S5 Ti3 (space group C2/c); MACE-MPA-0 (machine-learned potential) (remark: without LO-TO splitting); maximum zone-center phonon frequency (no LO-TO splitting) 344 cm-1
B2S3 (space group P3121); MACE-MPA-0+D3(BJ) (machine-learned potential) (remark: without LO-TO splitting); maximum zone-center phonon frequency (no LO-TO splitting) 903 cm-1
Bi2 O6 Pt1 Sn1 (space group R3); MACE-MPA-0 (machine-learned potential) (remark: without LO-TO splitting); maximum zone-center phonon frequency (no LO-TO splitting) 458 cm-1
Pd3 Pt2 Ru1 Si3 (space group Amm2); DFT (PBEsol) (remark: without LO-TO splitting); maximum zone-center phonon frequency (no LO-TO splitting) 396 cm-1
C2 Si2 Y3 (space group I4/mmm), with the lattice vectors of U3Si2C2; r2SCAN meta-GGA (remark: without LO-TO splitting); maximum zone-center phonon frequency (no LO-TO splitting) 893 cm-1
La1 Mn1 Pb2 Ti1 (space group I-4m2); r2SCAN meta-GGA (remark: not the ground state; doubtful; without LO-TO splitting); maximum zone-center phonon frequency (no LO-TO splitting) 217 cm-1
Lu2 Nb1 O7 Ti1 (space group Cm); MACE-MPA-0 (machine-learned potential) (remark: without LO-TO splitting); maximum zone-center phonon frequency (no LO-TO splitting) 648 cm-1
Co1 Ir1 Ni5 (space group I4mm); PET-OMat-S (machine-learned potential) (remark: without LO-TO splitting); maximum zone-center phonon frequency (no LO-TO splitting) 273 cm-1
Ni4 Si4 Ta1 Zr2 (space group Imm2); MACE-MPA-0 (machine-learned potential) (remark: without LO-TO splitting); maximum zone-center phonon frequency (no LO-TO splitting) 380 cm-1
Co4Ag3 (space group I4/mmm); DFT (PBEsol) (remark: without LO-TO splitting); maximum zone-center phonon frequency (no LO-TO splitting) 275 cm-1
Ag2 In1 La1 O2 Se2 (space group P4mm); SevenNet-0 (machine-learned potential) (remark: without LO-TO splitting); maximum zone-center phonon frequency (no LO-TO splitting) 408 cm-1
Cr1 Mn6 Ti5 (space group Immm); MACE-MPA-0 (machine-learned potential) (remark: without LO-TO splitting); maximum zone-center phonon frequency (no LO-TO splitting) 282 cm-1
F6 Os1 Pb1 (space group R-3m); DFT (PBEsol) (remark: without LO-TO splitting); maximum zone-center phonon frequency (no LO-TO splitting) 616 cm-1
V10Fe (space group C2/m); MACE-MPA-0 (machine-learned potential) (remark: without LO-TO splitting); maximum zone-center phonon frequency (no LO-TO splitting) 266 cm-1
Hf2 Li4 S1 Se5 (space group Pm); PET-OMat-S (machine-learned potential) (remark: without LO-TO splitting); maximum zone-center phonon frequency (no LO-TO splitting) 318 cm-1
Al3 Ga3 P4 Sb2 (space group P3m1); DFT (PBEsol) (remark: without LO-TO splitting); maximum zone-center phonon frequency (no LO-TO splitting) 430 cm-1
Sc3CoCu2 (space group P4/mmm); MACE-MPA-0 (machine-learned potential) (remark: without LO-TO splitting); maximum zone-center phonon frequency (no LO-TO splitting) 201 cm-1
Se7 Sr3 Zr2 (space group I4/mmm); PET-OMat-S (machine-learned potential) (remark: without LO-TO splitting); maximum zone-center phonon frequency (no LO-TO splitting) 243 cm-1
Cu3 S4 Zr1 (space group P-43m); DFT (PBEsol) (remark: without LO-TO splitting); maximum zone-center phonon frequency (no LO-TO splitting) 409 cm-1
Ga1 Hf1 Na1 Te4 (space group Cm); SevenNet-0 (machine-learned potential) (remark: without LO-TO splitting); maximum zone-center phonon frequency (no LO-TO splitting) 165 cm-1
Sc5GaAs6 (space group P4/mmm); PET-OMAD-S (machine-learned potential) (remark: without LO-TO splitting); maximum zone-center phonon frequency (no LO-TO splitting) 245 cm-1
Cu2 S4 Si1 (space group I-42m); MACE-MPA-0 (machine-learned potential) (remark: doubtful: it relaxed to a cell whose proportions differ from the given one's by over 8%; without LO-TO splitting); maximum zone-center phonon frequency (no LO-TO splitting) 449 cm-1
O6 Sn2 Zr1 (space group P-31m); MACE-MPA-0 (machine-learned potential) (remark: without LO-TO splitting); maximum zone-center phonon frequency (no LO-TO splitting) 670 cm-1
VSiP (space group P4/nmm); DFT (PBEsol) (remark: without LO-TO splitting); maximum zone-center phonon frequency (no LO-TO splitting) 554 cm-1